calcium chloride (CaCl2), (101) surface slab, film thickness ~14 Å; GW (G0W0 from r2SCAN) (remark: doubtful); computed band gap: 8.67 eV